DFT results

V_O centre in the near-interface region of the SiO2/4H-SiC(11-20) system, site in the amorphous SiO2 film, 1.7 Å off interface 2, CN = 2 (Si)
functional: hybrid DFT (HSE06)
remark: one site in one model; a metastable level; the defect moves or rebonds away from this site; this method missed its lab check
defect level (+2/+1) above E_V of 4H-SiC: 1.14 eV
+2/+1 transition level below the CBM of 4H-SiC: 1.99 eV
+2/+1 CTL referenced to the VBM of amorphous SiO2: 3.29 eV
separation between the amorphous SiO2 conduction-band edge and the +2/+1 trap level, E_C − E_t: 4.19 eV
defect level (+1/0) above E_V of 4H-SiC: 1.04 eV
+1/0 transition level below the CBM of 4H-SiC: 2.09 eV